SiH(NMe2)3 adsorbed on hydroxylated wurtzite ZnO(10-10), with 3.0 terminal OH, 3.0 bridging OH and 3.0 H2O per nm², coverage 0.75 per nm², intact by r2SCAN+rVV10 (remark: not checked against measurements) → E_ad (negative values indicate attraction to the surface) -0.86 eV
reaction Pt(MeCp)(CH2)(CH3)2* → Pt(MeCp)(CH3)2* + CH2* on Si-terminated PtSi(011) (axes b < a < c) by rev-vdW-DF2 (remark: the barrier may be far too high, as the path may not begin at the reactant's lowest pose) → breaking Pt-C bond distance at the TS 3.30 Å, imaginary frequency of the transition state (magnitude, rigid slab) 63 cm⁻¹, Q_ads^TS (Bader, net) -1.49 e, ΔE_ZPE‡ for the forward reaction -0.07 eV